MgMn<sub>6</sub>Al<sub>2</sub>GaAs<sub>3</sub> in #187 was studied in GGA-PBE, where its computed band-gap energy equals 0.00 eV.
Within LDA, Hf2ZrTi2N5 in Imm2 is found to have a computed band-gap energy of 0.00 eV.
Within HSE06@PBE, the (11-20) surface of In3P2As in P3m1 (6.3 Å film) is found to have a computed band-gap energy of 1.19 eV.
Na2Li4CdCl8 in I4/mmm was studied in LDA, where its computed band-gap energy equals 3.86 eV.